DFT results

| Formula | Symmetry | Case | experiment | Theory | Result |
|---|---|---|---|---|---|
| RuNi8 | I4/mmm | - | - | MACE-MPA-0 (machine-learned potential) | formation energy per atom 0.04 eV per atom |
| CsRb5Cl2Br4 | C2/m | - | - | r2SCAN+D3(BJ) | theoretical bandgap 5.01 eV |
| Mg4Sb5As3 | P1 | - | - | GGA-PBEsol | theoretical bandgap 0.74 eV |
| HfSnO4 | I41/amd | - | - | WC | volume 13.0 Å^3/atom |
| tellurium disulfide (TeS2) | R-3m | -3% (0001) biaxial strain | - | vdW-DF3-opt2 | E_strain 15.91 meV/atom; average in-plane stress (tensile positive) -3.579 GPa |
| Bi2GeO5 | Cmc21 | +0.75% biaxial strain in the (100) plane | Bi2GeO5 (orthorhombic, Cmc21): optical gap = 3.35 eV (powder, nanostructure, from absorption edge near 370 nm, nanosheet microflowers, UV-vis diffuse reflectance) | r2SCAN+D3(BJ)+SOC | theoretical bandgap 2.70 eV |
| KSnSe3 | P-1 | - | - | GGA-PBEsol | me* 0.47 m0 |
| Sr2OIBr | Ima2 | +1.5% (100) biaxial strain, out-of-plane dimension fixed | - | GGA-PBEsol | theoretical bandgap 3.34 eV |